Relaxed structures from a DFT study of these cases:
- an O vacancy with added 2 H near the interface of HfSiO4 on Si(001)
- an O vacancy near the interface of HfSiO4 on Si(001)

They can include metastable forms and reference structures, such as a clean host or a free molecule. Learned potentials proposed many of the starting structures, and made any amorphous part.

A periodic cell (H6Hf19O87Si123, charge +1, net moment 1 μB), relaxed in r2SCAN:
235
Lattice="10.8885 0 0 0 10.8885 0 -1.2979 0.0441 32.6726" pbc="T T T"
O 1.196 3.944 0.046
O 3.585 6.82 0.046
O 9.237 1.437 0.124
Si 0.247 5.234 0.434
Si 4.82 5.78 0.417
Si 5.626 10.257 0.441
Si 8.096 2.511 0.611
Si 7.429 8.661 0.606
Si 10.343 0.358 0.669
Si 2.273 2.892 0.725
Si 2.549 7.932 0.709
Si 6.474 1.253 1.749
Si 9.32 4.195 1.707
Si 6.444 6.884 1.772
Si 3.837 9.539 1.837
Si 3.836 4.159 1.883
Si 9.184 9.58 1.863
Si 1.034 1.425 2.024
Si 1.097 6.735 2.041
Si 5.181 2.697 3.132
Si 7.88 5.5 3.065
Si 2.458 0.008 3.208
Si 10.551 8.183 3.201
Si 7.848 0.037 3.26
Si 10.57 2.86 3.266
Si 5.118 8.161 3.261
Si 2.497 5.437 3.366
Si 6.553 4.1 4.474
Si 9.181 6.828 4.544
Si 1.07 9.538 4.545
Si 3.795 1.396 4.555
Si 9.214 1.44 4.579
Si 6.49 9.545 4.6
Si 1.067 4.115 4.666
Si 3.813 6.839 4.674
Si 5.132 0.035 5.941
Si 10.602 0.046 5.893
Si 7.865 2.783 5.933
Si 5.207 5.44 5.919
Si 10.563 5.503 5.945
Si 7.852 8.18 5.944
Si 2.431 2.721 5.962
Si 2.412 8.211 5.961
Si 1.058 1.369 7.314
Si 6.503 1.407 7.276
Si 3.809 4.109 7.273
Si 9.222 4.128 7.315
Si 6.516 6.811 7.323
Si 1.043 6.858 7.298
Si 3.77 9.571 7.322
Si 9.238 9.567 7.254
Si 7.868 0.029 8.615
Si 5.155 2.762 8.647
Si 2.432 5.484 8.614
Si -0.304 8.227 8.647
Si 2.411 0.029 8.699
Si -0.303 2.749 8.667
Si 7.872 5.471 8.705
Si 5.135 8.186 8.669
Si 3.805 1.413 10.004
Si 9.193 1.379 10.006
Si 1.089 4.133 9.986
Si 6.489 4.101 10.049
Si 3.758 6.826 10.025
Si 9.242 6.871 10.014
Si 6.522 9.563 9.999
Si 1.038 9.553 10.052
Si -0.271 5.503 11.342
Si -0.351 0.031 11.389
Si 5.168 0.053 11.356
Si 7.828 2.704 11.404
Si 2.472 2.802 11.354
Si 5.121 5.472 11.404
Si 2.401 8.181 11.407
Si 7.874 8.209 11.388
Si 1.072 1.438 12.615
Si 9.229 4.129 12.628
Si 6.499 6.846 12.725
Si 3.812 9.578 12.679
Si 6.461 1.363 12.832
Si 3.8 4.113 12.819
Si 1.044 6.819 12.791
Si 9.176 9.575 12.8
Si 2.413 0.081 13.952
Si -0.256 2.819 13.959
Si 7.848 5.394 14.03
Si -0.352 8.179 14.141
Si 5.173 8.256 14.076
Si 5.128 2.739 14.248
Si 2.439 5.492 14.183
Si 7.797 10.887 14.234
Si 9.284 1.485 15.294
Si 1.113 9.61 15.312
Si 9.091 6.801 15.412
Si 3.622 1.372 15.495
Si 1.012 4.128 15.463
Si 3.87 6.889 15.452
Si 6.583 4.083 15.568
Si 6.447 9.48 15.682
Si -0.156 0.206 16.571
Si 5.583 5.882 16.685
Si 2.621 8.451 16.68
Si 8.336 2.995 16.82
Si 1.974 2.464 16.888
Si -0.496 5.388 16.899
Si 7.297 7.53 16.884
Si 4.734 10.689 16.853
O 0.862 1.293 17.333
O 9.294 4.252 17.337
O 3.625 9.566 17.547
H 9.968 10.327 17.585
H 10.084 6.767 17.707
O 1.663 7.689 17.736
O 5.298 0.708 18.109
O 8.189 2.034 18.101
H 0.606 5.281 18.062
H 5.171 5.516 18.061
O 2.367 2.964 18.374
O 7.599 7.537 18.499
Hf 0.514 7.029 19.165
Si 4.789 1.011 19.607
O 3.164 0.651 19.653
O 4.002 7.689 19.744
O -0.272 0.4 19.805
O 9.952 8.487 19.755
Hf 8.861 1.658 19.938
Hf 1.534 2.09 20.007
O 9.763 5.794 19.967
O 1.365 9.164 20.026
O -0.127 3.21 20.149
Hf 3.318 9.472 20.119
O 5.112 2.463 20.197
O 4.337 5.047 20.211
O 1.888 6.162 20.241
O 7.516 0.339 20.286
Hf 8.257 7.261 20.352
Si -0.128 9.77 20.41
O 8.311 3.544 20.488
O 5.21 10.562 20.52
Si 3.463 6.375 20.566
Si 9.69 4.323 20.731
Si 4.263 3.634 20.993
O 2.725 3.175 21.095
O 7.629 8.962 21.29
Si 6.655 10.335 21.453
O 7.07 6.19 21.644
O 1.413 0.959 21.911
O -0.402 9.794 21.998
O 9.359 1.553 22.079
O 3.632 6.76 22.11
O 3.144 9.767 22.123
O 9.956 4.699 22.292
O 9.314 7.331 22.327
O 4.927 3.888 22.485
O 5.728 9.191 22.584
O 6.935 0.529 22.663
Si 2.675 0.335 22.777
O 3.874 1.356 22.911
Si 8.061 1.616 23.114
Si 9.688 6.016 23.211
Hf 7.37 7.95 23.192
Hf -0.159 0.304 23.293
Hf 6.607 4.977 23.319
O 7.4 3.07 23.353
Hf 4.178 8.136 23.392
O 5.74 6.9 23.894
O 8.274 5.898 24.05
O 2.125 7.961 24.039
O 1.857 0.036 24.149
Hf 4.59 2.687 24.213
O 0.074 6.165 24.164
O 8.945 0.942 24.337
O 7.851 9.116 24.632
Si 1.368 6.789 24.885
O -0.22 9.942 24.931
O 5.679 1.29 25.008
O 5.657 4.354 25.147
O 2.473 5.63 25.184
O 3.989 9.235 25.181
O 3.021 3.085 25.33
Hf 1.768 9.399 25.752
Hf 8.886 10.277 25.795
Si 2.54 4.367 26.202
O 0.991 7.636 26.211
Si 5.931 1.085 26.571
Si 4.543 9.279 26.71
O 7.463 0.645 26.89
O -1.046 1.147 26.926
O 1.078 4.274 26.916
O 5.671 8.174 27.068
O 5.065 10.742 27.102
Hf 5.73 4.418 27.219
O 1.193 10.594 27.223
O 5.671 2.489 27.289
O 3.604 4.594 27.431
O 8.988 9.122 27.39
O 3.167 9.09 27.526
O 7.64 4.728 27.726
Si 0.213 0.765 27.811
O 1.143 2.006 28.372
O 5.186 6.145 28.631
Si 5.807 7.648 28.626
Hf 8.41 1.09 28.659
Hf 0.609 4.091 28.766
O 9.578 3.203 28.86
Si 8.481 8.871 28.897
Si 8.662 4.599 28.976
O -0.906 5.607 29.048
O 7.39 7.662 29.006
O 3.546 0.838 29.052
O -0.591 0.306 29.176
O 7.845 10.256 29.435
O 5.271 3.811 29.513
Si 2.317 1.69 29.562
O 1.634 5.713 29.621
O 4.912 8.567 29.588
Hf 3.685 5.041 29.689
Hf 3.352 9.777 29.675
O 7.182 2.066 29.771
O -1.076 8.506 29.813
O 2.415 3.303 29.875
O 1.621 8.769 29.925
O 7.739 4.543 30.318
Si 6.559 3.395 30.411
Hf 0.195 7.018 30.388
O 1.58 0.665 30.592
Hf 0.193 10.101 30.734
O 3.979 5.384 31.576
O 3.848 10.269 31.562
O -0.946 6.108 31.704
O 6.106 3.194 31.941
H 6.553 8.306 31.908
O -1.05 10.802 32.028
O 0.397 8.435 32.052
H 1.681 2.231 32.309

A periodic cell (H6Hf19O87Si123, charge +2), relaxed in r2SCAN:
235
Lattice="10.8885 0 0 0 10.8885 0 -1.2979 0.0441 32.6726" pbc="T T T"
O 1.19 3.934 0.046
O 9.224 1.426 0.124
O 3.576 6.811 0.054
Si 0.243 5.224 0.441
Si 4.812 5.773 0.437
Si 5.626 10.25 0.468
Si 8.088 2.502 0.615
Si 7.421 8.645 0.617
Si 10.332 0.349 0.674
Si 2.264 2.88 0.73
Si 2.545 7.925 0.724
Si 9.315 4.182 1.712
Si 6.472 1.243 1.763
Si 6.438 6.871 1.789
Si 3.828 4.143 1.89
Si 3.834 9.526 1.853
Si 9.179 9.565 1.867
Si 1.026 1.41 2.029
Si 1.093 6.722 2.05
Si 5.172 2.68 3.14
Si 7.874 5.481 3.074
Si 10.542 8.165 3.206
Si 2.447 10.88 3.216
Si 7.845 0.019 3.266
Si 10.561 2.842 3.271
Si 5.111 8.143 3.275
Si 2.49 5.419 3.372
Si 6.546 4.078 4.481
Si 3.788 1.376 4.563
Si 9.21 1.418 4.584
Si 9.177 6.809 4.551
Si 1.063 9.516 4.551
Si 6.486 9.526 4.608
Si 1.062 4.093 4.669
Si 3.806 6.816 4.683
Si 5.125 0.012 5.945
Si 10.594 0.021 5.896
Si 7.857 2.756 5.934
Si 5.199 5.415 5.924
Si 10.56 5.478 5.947
Si 7.845 8.156 5.949
Si 2.422 2.698 5.965
Si 2.404 8.186 5.964
Si 1.052 1.341 7.315
Si 6.498 1.38 7.282
Si 3.805 4.08 7.279
Si 9.217 4.1 7.312
Si 1.043 6.826 7.304
Si 6.509 6.784 7.327
Si 3.764 9.543 7.324
Si 9.233 9.541 7.259
Si 5.147 2.73 8.648
Si 2.435 5.453 8.622
Si -0.313 8.188 8.641
Si 7.861 10.887 8.617
Si -0.312 2.721 8.659
Si 7.865 5.437 8.698
Si 5.126 8.157 8.667
Si 2.402 10.886 8.694
Si 3.796 1.378 10.003
Si 9.187 1.354 10.005
Si 1.083 4.097 9.981
Si 6.487 4.067 10.049
Si 3.768 6.79 10.04
Si 9.232 6.831 10.011
Si 1.033 9.508 10.039
Si 6.513 9.528 9.999
Si 2.462 2.767 11.341
Si -0.279 5.463 11.33
Si 5.157 10.902 11.348
Si 7.816 2.673 11.404
Si 5.14 5.435 11.419
Si 2.396 8.145 11.4
Si 7.859 8.162 11.378
Si -0.354 10.875 11.359
Si 1.075 1.373 12.588
Si 9.234 4.087 12.631
Si 3.809 9.531 12.678
Si 6.444 1.327 12.824
Si 3.795 4.078 12.806
Si 1.035 6.774 12.778
Si 6.518 6.811 12.772
Si 9.152 9.546 12.766
Si 2.417 0.037 13.936
Si -0.293 2.702 13.906
Si 7.875 5.326 14.081
Si -0.338 8.186 14.089
Si 5.142 8.206 14.095
Si 5.109 2.702 14.231
Si 2.452 5.473 14.16
Si 7.762 10.825 14.21
Si 9.254 1.393 15.277
Si 1.102 3.943 15.339
Si 1.108 9.584 15.302
Si 8.964 6.972 15.366
Si 3.636 1.309 15.492
Si 3.84 6.848 15.498
Si 6.543 4.034 15.581
Si 6.399 9.457 15.689
H 10.069 6.435 16.503
Si -0.17 0.153 16.569
Si 5.567 5.84 16.717
Si 2.574 8.423 16.701
Si 8.259 2.874 16.775
Si -0.314 4.954 16.81
Si 2.011 2.362 16.866
Si 7.214 7.552 16.924
Si 4.708 10.65 16.862
O 9.253 4.156 17.227
O 0.856 1.242 17.312
O 3.578 9.542 17.555
H 9.974 10.279 17.603
O 1.545 7.679 17.733
H 0.428 5.396 18.05
O 5.278 0.682 18.113
O 8.164 1.986 18.107
H 5.183 5.469 18.098
O 2.349 2.936 18.343
O 7.613 7.567 18.509
Hf 0.565 7.165 19.322
Si 4.792 1.031 19.607
O 3.165 0.658 19.672
O 4.011 7.734 19.724
O -0.245 0.457 19.817
O 9.945 8.568 19.765
O 9.805 5.882 19.893
Hf 8.866 1.701 19.951
Hf 1.543 2.12 20.019
O -0.097 3.285 20.093
O 1.36 9.157 20.078
O 5.111 2.491 20.181
O 4.351 5.081 20.22
Hf 3.345 9.511 20.192
O 7.521 0.389 20.314
O 1.922 6.241 20.292
O 8.34 3.621 20.418
Hf 8.236 7.312 20.381
Si -0.131 9.838 20.443
O 5.22 10.599 20.545
Si 3.527 6.428 20.587
Si 9.718 4.394 20.671
Si 4.282 3.661 21.005
O 2.737 3.221 21.082
O 7.635 9.012 21.304
Si 6.666 10.387 21.488
O 7.069 6.241 21.641
O 1.429 1 21.922
O -0.406 9.855 22.023
O 9.373 1.619 22.075
O 3.696 6.836 22.115
O 9.986 4.772 22.227
O 3.155 9.817 22.167
O 9.338 7.375 22.299
O 4.948 3.921 22.49
O 5.747 9.246 22.612
O 6.955 0.585 22.688
Si 2.688 0.397 22.809
O 3.888 1.416 22.91
Si 8.087 1.672 23.127
Si 9.714 6.06 23.186
Hf 7.396 7.998 23.218
Hf -0.141 0.359 23.333
O 7.435 3.131 23.353
Hf 6.613 5.014 23.354
Hf 4.213 8.189 23.446
O 5.772 6.952 23.927
O 8.303 5.945 24.026
O 0.104 6.206 24.128
O 2.162 7.993 24.052
O 1.869 0.1 24.177
Hf 4.596 2.728 24.248
O 8.975 1.004 24.346
O 7.876 9.179 24.631
Si 1.385 6.822 24.887
O -0.208 9.988 24.939
O 5.672 1.31 25.02
O 5.668 4.392 25.147
O 2.474 5.655 25.193
O 4.009 9.297 25.2
O 3.019 3.116 25.344
Hf 1.785 9.431 25.782
Hf 8.904 10.329 25.825
Si 2.535 4.398 26.222
O 0.986 7.67 26.204
Si 5.934 1.116 26.587
Si 4.555 9.312 26.736
O 7.474 0.699 26.896
O -1.033 1.169 26.94
O 1.073 4.301 26.93
O 5.671 8.191 27.073
O 5.091 10.765 27.135
O 1.191 10.613 27.242
O 5.648 2.525 27.281
Hf 5.728 4.453 27.258
O 3.602 4.629 27.442
O 8.991 9.152 27.394
O 3.166 9.118 27.526
O 7.641 4.743 27.746
Si 0.22 0.789 27.836
O 1.154 2.029 28.385
O 5.188 6.171 28.648
Si 5.812 7.673 28.637
Hf 8.416 1.116 28.683
Hf 0.61 4.11 28.784
O 9.579 3.215 28.88
Si 8.488 8.892 28.906
Si 8.664 4.612 28.999
O 7.397 7.683 29.006
O 3.559 0.863 29.066
O -0.906 5.619 29.062
O -0.586 0.329 29.195
O 7.849 10.276 29.439
O 5.275 3.84 29.51
Si 2.328 1.71 29.577
O 1.634 5.731 29.634
O 4.918 8.602 29.587
Hf 3.679 5.065 29.713
Hf 3.356 9.807 29.709
O 7.167 2.085 29.768
O -1.068 8.522 29.816
O 2.42 3.324 29.891
O 1.63 8.784 29.94
O 7.738 4.553 30.337
Si 6.552 3.411 30.423
Hf 0.194 7.031 30.411
O 1.592 0.673 30.595
Hf 0.2 10.111 30.749
O 3.982 5.387 31.594
O 3.849 10.279 31.586
O -0.945 6.108 31.715
O 6.093 3.191 31.947
H 6.535 8.289 31.916
O -1.056 10.803 32.03
O 0.396 8.439 32.065
H 1.672 2.219 32.314

A periodic cell (H6Hf19O87Si123, charge +2), relaxed in r2SCAN:
235
Lattice="10.8885 0 0 0 10.8885 0 -1.2979 0.0441 32.6726" pbc="T T T"
O 1.189 3.938 0.045
O 9.223 1.427 0.123
O 3.573 6.812 0.052
Si 0.24 5.227 0.443
Si 4.809 5.775 0.441
Si 5.625 10.251 0.468
Si 8.087 2.503 0.617
Si 7.42 8.646 0.619
Si 10.332 0.35 0.672
Si 2.262 2.883 0.73
Si 2.543 7.927 0.723
Si 9.312 4.184 1.714
Si 6.47 1.244 1.765
Si 6.436 6.873 1.791
Si 3.825 4.145 1.893
Si 3.832 9.528 1.854
Si 9.179 9.567 1.868
Si 1.025 1.412 2.029
Si 1.09 6.725 2.051
Si 5.17 2.682 3.143
Si 7.872 5.482 3.078
Si 10.541 8.168 3.21
Si 2.446 10.883 3.217
Si 7.844 0.02 3.269
Si 10.56 2.843 3.273
Si 5.109 8.145 3.278
Si 2.487 5.422 3.375
Si 6.545 4.08 4.485
Si 3.786 1.377 4.567
Si 9.209 1.419 4.587
Si 9.175 6.81 4.555
Si 1.062 9.519 4.554
Si 6.485 9.528 4.612
Si 1.059 4.095 4.673
Si 3.805 6.818 4.686
Si 5.123 0.013 5.95
Si 10.594 0.023 5.901
Si 7.856 2.757 5.938
Si 5.198 5.417 5.928
Si 2.421 2.7 5.969
Si 10.556 5.479 5.953
Si 2.403 8.188 5.968
Si 7.844 8.158 5.954
Si 1.051 1.343 7.322
Si 6.497 1.38 7.287
Si 3.802 4.082 7.283
Si 9.213 4.1 7.32
Si 1.039 6.829 7.307
Si 6.508 6.785 7.333
Si 3.764 9.544 7.33
Si 9.232 9.543 7.264
Si 2.429 5.457 8.624
Si -0.313 8.192 8.649
Si 7.861 10.889 8.624
Si -0.314 2.721 8.668
Si 5.147 2.732 8.651
Si 7.863 5.438 8.707
Si 5.126 8.158 8.675
Si 2.401 10.887 8.702
Si 3.798 1.38 10.007
Si 9.187 1.352 10.017
Si 1.079 4.102 9.987
Si 3.759 6.793 10.043
Si 9.234 6.833 10.018
Si 6.518 9.526 10.007
Si 6.479 4.07 10.058
Si 1.032 9.512 10.051
Si 2.46 2.768 11.341
Si -0.277 5.469 11.342
Si 7.816 2.678 11.41
Si 5.124 5.44 11.422
Si 2.394 8.146 11.413
Si 7.862 8.16 11.389
Si -0.36 10.871 11.378
Si 5.16 10.9 11.35
Si 1.077 1.377 12.593
Si 9.223 4.103 12.64
Si 3.814 9.534 12.686
Si 6.45 1.323 12.826
Si 3.779 4.081 12.815
Si 1.035 6.782 12.799
Si 6.508 6.801 12.765
Si 9.171 9.521 12.794
Si 2.423 0.044 13.941
Si -0.271 2.738 13.901
Si 7.88 5.374 14.079
Si -0.343 8.158 14.142
Si 5.156 8.209 14.096
Si 5.099 2.692 14.219
Si 2.429 5.461 14.185
Si 7.767 10.811 14.211
Si 9.303 1.373 15.24
Si 1.131 9.581 15.308
Si 1.032 3.989 15.412
Si 3.626 1.324 15.502
Si 6.531 4.046 15.539
Si 3.855 6.844 15.492
Si 9.088 6.849 15.507
Si 6.424 9.442 15.706
Si -0.135 0.158 16.582
Si -0.516 5.252 16.583
Si 8.177 2.767 16.699
Si 5.584 5.842 16.716
Si 2.623 8.441 16.701
Si 1.997 2.402 16.876
Si 7.268 7.525 16.924
Si 4.738 10.669 16.86
O 0.863 1.26 17.349
O 9.226 4.146 17.339
O 3.619 9.557 17.582
H 9.98 10.293 17.601
H 0.225 5.659 17.843
O 1.622 7.714 17.763
O 5.31 0.71 18.107
O 8.141 1.965 18.082
H 5.197 5.459 18.094
O 2.375 2.963 18.35
H 8.943 4.313 18.267
O 7.607 7.521 18.535
Hf 0.575 7.172 19.289
Si 4.816 1.041 19.601
O 3.188 0.68 19.657
O -0.263 0.446 19.804
O 4.033 7.732 19.776
O 9.949 8.557 19.763
Hf 8.878 1.666 19.933
O 9.834 5.873 19.899
Hf 1.577 2.126 20.007
O -0.048 3.293 20.134
O 1.36 9.173 20.069
Hf 3.346 9.518 20.134
O 5.141 2.496 20.191
O 8.396 3.664 20.241
O 4.355 5.078 20.219
O 7.526 0.377 20.301
O 1.921 6.244 20.278
Hf 8.243 7.307 20.395
Si -0.133 9.831 20.438
O 5.227 10.597 20.53
Si 3.522 6.416 20.606
Si 9.758 4.393 20.686
Si 4.298 3.662 21.007
O 2.757 3.213 21.091
O 7.639 9.01 21.307
Si 6.66 10.378 21.484
O 7.073 6.232 21.653
O 1.432 0.987 21.902
O 9.35 1.649 22.034
O -0.423 9.862 22.015
O 3.679 6.775 22.147
O 3.162 9.805 22.128
O 9.932 4.75 22.252
O 9.338 7.371 22.315
O 4.95 3.92 22.497
O 5.746 9.246 22.604
O 6.951 0.592 22.671
Si 2.693 0.378 22.783
O 3.888 1.402 22.907
Si 8.08 1.683 23.105
Si 9.697 6.055 23.206
Hf 7.39 8.003 23.227
Hf -0.134 0.362 23.322
O 7.438 3.146 23.324
Hf 6.599 5.023 23.37
Hf 4.197 8.186 23.421
O 5.765 6.962 23.927
O 2.148 7.99 24.038
O 8.291 5.955 24.052
O 0.104 6.183 24.127
O 1.871 0.08 24.152
Hf 4.579 2.726 24.244
O 8.982 1.017 24.316
O 7.866 9.199 24.628
Si 1.38 6.819 24.879
O -0.212 9.998 24.924
O 5.68 1.325 25.01
O 5.658 4.387 25.151
O 2.475 5.659 25.194
O 4.005 9.281 25.184
O 3.005 3.116 25.343
Hf 1.785 9.427 25.771
Hf 8.904 10.345 25.819
Si 2.53 4.401 26.223
O 0.975 7.671 26.191
Si 5.932 1.118 26.578
Si 4.552 9.304 26.721
O 7.474 0.71 26.889
O -1.033 1.178 26.931
O 1.067 4.308 26.93
O 5.666 8.182 27.062
O 5.092 10.759 27.109
O 1.19 10.622 27.219
O 5.633 2.519 27.282
Hf 5.722 4.447 27.266
O 3.597 4.629 27.443
O 8.992 9.161 27.381
O 3.161 9.119 27.51
O 7.638 4.736 27.746
Si 0.221 0.794 27.826
O 1.155 2.031 28.378
O 5.186 6.171 28.649
Si 5.811 7.673 28.628
Hf 8.417 1.121 28.679
Hf 0.608 4.111 28.785
O 9.578 3.213 28.881
Si 8.489 8.895 28.894
Si 8.662 4.61 28.999
O 7.398 7.686 28.991
O 3.559 0.863 29.056
O -0.909 5.617 29.06
O -0.584 0.329 29.183
O 7.85 10.278 29.428
O 5.273 3.84 29.509
Si 2.329 1.711 29.571
O 1.631 5.732 29.636
O 4.92 8.607 29.573
Hf 3.676 5.067 29.718
Hf 3.357 9.81 29.708
O 7.165 2.086 29.764
O -1.068 8.524 29.805
O 2.421 3.324 29.888
O 1.631 8.788 29.934
O 7.736 4.553 30.337
Si 6.55 3.41 30.424
Hf 0.191 7.033 30.413
O 1.594 0.673 30.587
Hf 0.199 10.113 30.744
O 3.979 5.387 31.597
O 3.85 10.279 31.583
O -0.948 6.11 31.714
O 6.091 3.19 31.946
H 6.534 8.289 31.918
O -1.058 10.807 32.024
O 0.396 8.442 32.06
H 1.67 2.223 32.313

A periodic cell (H6Hf19O87Si123, charge +2), relaxed in r2SCAN:
235
Lattice="10.8885 0 0 0 10.8885 0 -1.2979 0.0441 32.6726" pbc="T T T"
O 1.193 3.94 0.049
O 9.233 1.435 0.13
O 3.584 6.817 0.057
Si 0.244 5.23 0.439
Si 4.821 5.777 0.426
Si 5.628 10.253 0.453
Si 8.092 2.507 0.614
Si 7.428 8.656 0.608
Si 10.34 0.357 0.674
Si 2.27 2.888 0.726
Si 2.549 7.928 0.72
Si 9.317 4.191 1.708
Si 6.473 1.249 1.755
Si 6.443 6.883 1.778
Si 3.837 9.535 1.845
Si 3.833 4.155 1.884
Si 9.182 9.576 1.864
Si 1.03 1.424 2.029
Si 1.096 6.729 2.049
Si 5.178 2.691 3.133
Si 7.878 5.496 3.067
Si 2.454 0.004 3.21
Si 10.548 8.178 3.202
Si 7.846 0.032 3.263
Si 10.565 2.858 3.27
Si 5.117 8.157 3.267
Si 2.495 5.429 3.37
Si 6.549 4.096 4.47
Si 9.178 6.825 4.542
Si 1.065 9.534 4.542
Si 3.791 1.393 4.553
Si 9.21 1.436 4.577
Si 6.488 9.541 4.6
Si 1.064 4.111 4.667
Si 3.809 6.834 4.673
Si 5.127 0.031 5.942
Si 10.596 0.04 5.894
Si 7.859 2.779 5.933
Si 5.204 5.434 5.921
Si 10.559 5.5 5.947
Si 7.849 8.175 5.946
Si 2.428 2.715 5.964
Si 2.406 8.207 5.959
Si 1.052 1.364 7.308
Si 6.496 1.405 7.272
Si 3.805 4.104 7.271
Si 9.215 4.124 7.309
Si 6.511 6.807 7.318
Si 1.038 6.856 7.295
Si 3.763 9.568 7.314
Si 9.232 9.562 7.251
Si 7.861 0.024 8.616
Si 2.43 5.482 8.614
Si 2.403 0.022 8.7
Si -0.31 2.743 8.664
Si 5.149 2.756 8.652
Si 7.865 5.465 8.706
Si -0.311 8.222 8.651
Si 5.127 8.184 8.665
Si 3.796 1.405 9.999
Si 9.185 1.377 9.998
Si 1.082 4.129 9.973
Si 6.483 4.098 10.048
Si 3.755 6.827 10.021
Si 9.231 6.865 10.01
Si 1.033 9.548 10.049
Si 6.509 9.56 9.989
Si -0.276 5.493 11.34
Si -0.362 0.026 11.388
Si 5.156 0.045 11.36
Si 7.823 2.699 11.407
Si 2.462 2.801 11.352
Si 5.118 5.474 11.409
Si 2.397 8.176 11.413
Si 7.856 8.202 11.386
Si 1.062 1.435 12.602
Si 9.225 4.123 12.626
Si 6.489 6.848 12.735
Si 3.808 9.568 12.684
Si 6.451 1.36 12.823
Si 3.793 4.113 12.806
Si 1.038 6.806 12.782
Si 9.152 9.572 12.783
Si 2.402 0.085 13.95
Si -0.267 2.806 13.974
Si 7.854 5.387 14.046
Si -0.37 8.171 14.116
Si 5.158 8.247 14.105
Si 5.128 2.752 14.237
Si 2.433 5.482 14.188
Si 7.777 10.875 14.23
Si 9.262 1.464 15.287
Si 1.085 9.595 15.267
Si 9.085 6.815 15.408
Si 3.623 1.395 15.462
Si 1.015 4.11 15.461
Si 3.849 6.872 15.474
Si 6.583 4.077 15.573
Si 6.435 9.49 15.693
Si -0.181 0.172 16.549
Si 5.576 5.868 16.698
Si 2.574 8.452 16.658
Si 8.337 2.97 16.833
Si 1.969 2.427 16.905
Si -0.498 5.383 16.932
Si 7.292 7.528 16.908
Si 4.692 10.71 16.851
O 0.844 1.265 17.271
O 9.294 4.236 17.324
O 3.555 9.609 17.407
H 9.962 10.309 17.59
O 1.543 7.714 17.667
H 10.039 6.717 17.752
H 0.623 5.267 18.047
O 5.192 0.702 18.148
O 8.222 2.012 18.117
H 5.187 5.452 18.064
O 2.387 2.854 18.402
O 7.63 7.53 18.511
Hf 0.53 7.033 19.174
O 3.964 7.654 19.277
Si 4.712 0.956 19.668
O -0.18 0.382 19.84
O 3.121 0.521 19.815
O 9.995 8.494 19.783
Hf 8.911 1.638 19.955
O 9.801 5.781 19.995
Hf 1.552 2.048 20.085
O 1.436 9.078 20.102
O 5.049 2.426 20.241
O -0.107 3.19 20.18
O 1.954 6.111 20.15
O 7.569 0.317 20.3
O 4.408 5.101 20.316
Si 3.527 6.457 20.3
Hf 3.414 9.28 20.348
Hf 8.296 7.258 20.371
O 8.335 3.521 20.496
Si -0.045 9.748 20.452
O 5.246 10.511 20.54
Si 9.709 4.306 20.758
Si 4.26 3.644 21.04
O 2.713 3.23 21.111
O 7.638 8.948 21.31
Si 6.695 10.346 21.473
O 7.111 6.176 21.639
O 3.655 7.44 21.625
O 1.403 1.029 22.015
O -0.342 9.795 22.034
O 9.384 1.551 22.101
O 9.942 4.697 22.323
O 9.33 7.339 22.342
O 3.175 9.87 22.3
O 4.933 3.908 22.526
O 5.777 9.25 22.65
O 6.947 0.568 22.659
Si 2.674 0.428 22.884
O 3.861 1.461 22.964
Si 8.084 1.625 23.13
Si 9.691 6.025 23.234
Hf 7.37 7.944 23.198
Hf -0.153 0.309 23.341
Hf 6.634 4.963 23.319
O 7.433 3.083 23.374
Hf 4.189 8.236 23.424
O 5.66 6.881 23.785
O 2.181 7.903 24.029
O 8.267 5.934 24.07
O 0.083 6.169 24.177
O 1.846 0.11 24.25
Hf 4.624 2.719 24.291
O 8.944 0.935 24.358
O 7.858 9.088 24.653
Si 1.389 6.771 24.898
O 5.696 1.27 25.02
O -0.218 9.924 24.963
O 5.691 4.394 25.165
O 2.472 5.593 25.19
O 3.995 9.283 25.203
O 3.044 3.069 25.4
Hf 1.765 9.411 25.788
Hf 8.882 10.266 25.817
Si 2.541 4.359 26.242
O 1.019 7.631 26.214
Si 5.94 1.088 26.589
Si 4.55 9.296 26.736
O 7.471 0.651 26.911
O -1.038 1.136 26.94
O 1.077 4.276 26.948
O 5.671 8.177 27.077
O 5.079 10.75 27.139
O 5.661 2.506 27.274
Hf 5.739 4.438 27.25
O 1.184 10.566 27.273
O 8.989 9.12 27.411
O 3.606 4.617 27.462
O 3.17 9.094 27.537
Si 0.214 0.762 27.836
O 7.648 4.731 27.751
O 1.151 2.002 28.384
Si 5.811 7.658 28.641
Hf 8.414 1.093 28.681
O 5.192 6.155 28.651
Hf 0.61 4.086 28.796
O 9.579 3.199 28.885
Si 8.483 8.874 28.92
Si 8.667 4.597 29.003
O 7.391 7.666 29.023
O 3.557 0.842 29.064
O -0.902 5.604 29.072
O -0.591 0.316 29.204
O 5.275 3.818 29.516
O 7.848 10.258 29.456
Si 2.326 1.689 29.574
O 1.636 5.711 29.644
O 4.915 8.582 29.595
Hf 3.683 5.047 29.703
Hf 3.351 9.784 29.693
O 7.171 2.067 29.776
O -1.071 8.508 29.829
O 2.419 3.302 29.893
O 1.624 8.763 29.943
O 7.741 4.538 30.342
Si 6.555 3.396 30.422
Hf 0.198 7.019 30.403
O 1.593 0.656 30.599
Hf 0.198 10.099 30.748
O 3.987 5.383 31.591
O 3.85 10.271 31.577
O -0.951 6.113 31.718
O 6.094 3.188 31.948
H 6.55 8.3 31.91
O -1.045 10.802 32.04
O 0.395 8.435 32.069
H 1.677 2.223 32.312
